Calculated properties

Within WC+SOC, the Co_Ir defect in rutile-type IrO2 (with 25% cobalt) is found to have a density of electronic states g(E) within roughly 0.4 eV on either side of the Fermi level of 0.512 states/eV per atom.